DFT results

We ran RPBE//rev-vdW-DF2 on the reaction MoO2I2* → MoOI2* + O* on Mo(110) precovered with 14.3 Zn per nm² (1.12 nm² cell) (remark: an adsorbed state may be short-lived; it may split as it lands; DFT didn't follow the whole path) and found that its intrinsic activation energy of the surface step, from the adsorbed reactant is 1.04 eV. We ran RPBE on r2SCAN geometries on vacancy-mediated migration of tin in tantalum disilicide [P6_222, no. 180] (on Si's site, paired with a vacancy of Si, rich limits set by the pure elements or spontaneous vacancies, ignoring other compounds) (remark: the same calculation in r2SCAN missed its lab check; diffusion in real samples may be far faster) and found that its Q with thermal equilibrium vacancies (Ta-rich limit) is 1.68 eV and its Q with thermal equilibrium vacancies (Si-rich limit) is 2.35 eV. We ran HSE on vanadium at the aluminum position in aluminum nitride (charge +1, spin 1/2, about Cs symmetry, nucleus: Al with 4 N at 1.87 to 1.92 Å, 3.15 Å from the atom with the most spin, mean of 2 alike) (remark: sensitive to the k-mesh; the isotropic part lacks core polarization) and found that its ²⁷Al principal hyperfine constant Aii (smallest in magnitude) is 10.8 MHz, its aluminum-27 A-tensor principal value ranked second by magnitude is 11.3 MHz and its ²⁷Al principal hyperfine constant Aii (largest in magnitude) is 14.8 MHz. When R3m-structured InGaZnO4 with 4.9×10²⁰ W atoms per cubic centimeter in place of 4% of its Ga atoms (crystal with Ga and Zn in separate layers, periodic array of neutral dopants, at the undoped r2SCAN lattice, site symmetry 3m, no spin-orbit coupling) is calculated with LAK on r2SCAN geometries (remark: the same calculation in HSE06 missed its lab check; another form is close in energy, and other methods may prefer it), the computed doping-induced band gap change between the host-like band edges is 0.025 eV. We ran rev-vdW-DF2 on CoCp2 adsorbed on bare Pt(111) (coverage 0.94 per nm², intact) (remark: the same calculation in r2SCAN+rVV10 missed its lab check; partly dissociated, with a bond stretched by over 18%) and found that its adsorption energy E_ads (negative = exothermic) is -2.59 eV. We ran r2SCAN+rVV10 on the clean (110) surface of GaAs following HCl adsorption to a coverage of 8.9 molecules/nm² (1.35 nm² cell) (remark: a rebuilt layer, which a real surface needn't reach) and found that its mean QTAIM (Bader) atomic charge in the starting surface, surface Ga subsequently bonded to 1 added Cl is 0.70 e, its average Bader charge on surface Ga atoms with 1 added Cl, after surface modification is 1.03 e, its pre-modification average Ga–As back-bond distance (bonds that remain unbroken) at surface Ga sites that bind 1 added Cl is 2.438 Å and its mean bond distance from surface Ga carrying 1 added Cl to its back-bonded As neighbors, intact bonds, after modification is 2.444 Å. When rhenium at the zinc position in MgZn3Se4 [P-43m, no. 215] (an ordered alloy) is calculated with r2SCAN with HSE06 band edges (remark: such peaks were too low in GaN), the emission peak energy for radiative electron capture in charge state +2 is 1.59 eV. When a gain peak (mostly the rock of CH3 bonded to N; the 2nd highest in wavenumber of 3 such) in the infrared difference spectrum (after less before, reacting groups only, field normal to the surface, 20 cm-1 line width) of the step Hf(NMe2)4 → Hf(NMe2)3* + NMe2* on bare Al(111) (1.1 nm² cell) is calculated with r2SCAN+rVV10 (remark: such values missed their lab check in r2SCAN+rVV10; the product may have lower forms), the ν̃_harm is 1142 1/cm.